Computed values

- PtSe2, Al_{Pt} in a sheet, 1 in every 12 substituted: HSE06 calculated widest gap near the Fermi level 1.806 eV, calculated gap between filled and empty levels 0.000 eV
- Zr2N (space group I41/amd), (001) surface, 11.9 Å film: vdW-DF calculated band gap 0.00 eV